First-principles data

Within HSE06, Bi substituting for Fe (4-fold site) in Fe3O4 (space group I41/amd) (1 in 12) is found to have a total spin moment m_s of the cell of 51 Bohr magnetons and a maximum local spin moment of 4.027 Bohr magnetons.
A Si dopant on a Ge site in Cu1 Ge1 Ir1 S4 (space group Imma) (on 1 of 4 sublattice sites) was studied in sX-LDA, where its calculated maximum gap around the Fermi energy equals 1.246 eV and its calculated HOMO-LUMO gap equals 1.246 eV.
An Au dopant on an Ir site (site 3 of 5) in Co9 Ir5 (space group P3m1) (20% Au substitution) was studied in PBEsol, where its mean density of states in a window of roughly ±0.4 eV centred on E_F equals 1.169 states/eV per atom, its spin polarization P close to the Fermi level equals -16.65 %, its total spin moment m_s of the cell equals 15.44 Bohr magnetons and its maximum local spin moment equals 1.747 Bohr magnetons.
Within GW (G0W0@r2SCAN), the (0 0 1) surface plane of O4 Rh1 Ta1 (space group P2/c) (thickness t = 5.1 Å) is found to have a calculated direct gap E_g,dir of 2.430 eV.
Ca2 Cd1 I6 (space group P3̄1m) was studied in rVV10 (remark: without LO-TO splitting), where its ω_max(Γ) equals 193 1/cm.
I substituting for Cl (site 5 of 6) in FrBrCl3 (space group P1) (1 in 18) was studied in r2SCAN, where its lattice constant a equals 5.712 angstrom, its cell parameter along the b axis equals 7.449 angstrom, its lattice constant c equals 9.535 angstrom, its ⟨d⟩ from the doped site to its 2 NNs equals 2.808 angstrom and its ΔV_atom/V_atom equals 2.250 %.
Within HSE06, Ca1 O6 Ru2 (space group P3̄1m) is found to have a calculated HOMO-LUMO gap of 0.088 eV.
Mo substituting for Ti (site 3 of 3) in Ti5Ir3 (space group P4/mmm) (1 in 20) was studied in PBEsol, where its mean density of states in a window of roughly ±0.4 eV centred on E_F equals 0.823 states/eV per atom.
Within r2SCAN, Al1 Ga3 In3 Sb7 (space group P1) is found to have a lattice constant a of 4.465 angstrom, a cell parameter along the b axis of 7.729 angstrom and a lattice constant c of 13.42 angstrom.
Ge1 Mg8 O16 Si3 (space group Pm) was studied in SevenNet-0 (machine-learned potential), where its average volume per atom equals 11 Å3/atom.
The (10-11) surface of Ru6Pt (space group R-3m) (9.3 Å film) was studied in HSE06, where its calculated electronic band gap equals 0.0 eV.
As4 Ga8 P1 Sb3 (space group R3m) was studied in LC-ωPBE, where its calculated maximum gap around the Fermi energy equals 4.297 eV and its calculated HOMO-LUMO gap equals 4.297 eV.
Within PET-MAD-S 1.6+D3(BJ) (machine-learned potential), the (112̄0) surface plane of magnesium hexafluorostannate (space group R3̄) (thickness t = 10.6 Å) is found to have a surface formation energy of 1.0 J m-2.
Within vdW-DF3-opt1, the (1 0 0) surface plane of K1 S1 Tl1 (space group P2₁/m) (thickness t = 11.1 Å) is found to have a valence band maximum below the vacuum level of 3.6 eV.
Al1 Nb3 Ru4 (space group P4/mmm) was studied in PBEsol, where its average volume per atom equals 15 Å3/atom.
A neutral native Zn interstitial in zinc-blende ZnPo (32-atom supercell) was studied in r2SCAN+rVV10, where its calculated HOMO-LUMO gap equals 0.000 eV.